DD-PBE0 on HSE06 geometries predicts that a silver atom occupying a silicon lattice site in 3C-SiC (F-43m, No. 216) (3C polytype, charge +1, spin 1, about C3v symmetry, nucleus: Ag with 4 C at 2.13 to 2.14 Å, part of the defect, 2.13 Å from the atom with the most spin) (remark: transition-metal guests' couplings missed their lab check; the orbital term is left out, and may be large) has an axial ¹⁰⁷Ag hyperfine coupling b (A∥ = a + 2b) of 11.7 MHz.